Computed values

1. LuCd2TaO6 in R3: r2SCAN electronic contribution to the dielectric constant from r2SCAN 4.44
2. caesium calcium chloride (CsCaCl$_3$) in P6$_3$/mmc, no. 194: r2SCAN electronic contribution to the dielectric constant from r2SCAN 2.63